{"compound": "Zn5Al9", "space_group": "R-3m", "system": "(0001) facet", "method": "the study of adsorption in HSE06+D4 (starting from r²SCAN's structures)", "energy change on chlorine adsorption using the HSE06 hybrid functional with Grimme's D4 dispersion [eV]": -0.95}
{"compound": "Ta3Cr3C", "space_group": "Fd-3m", "system": "(111) facet", "method": "the study of adsorption in HSE06+D4 (starting from r²SCAN's structures)", "energy change on chlorine adsorption using the HSE06 hybrid functional with Grimme's D4 dispersion [eV]": -3.26, "OH adsorption energy (HSE06+D4) [eV]": -2.75, "HSE06-D4 adsorption energy of Cl relative to that of OH [eV]": -0.51}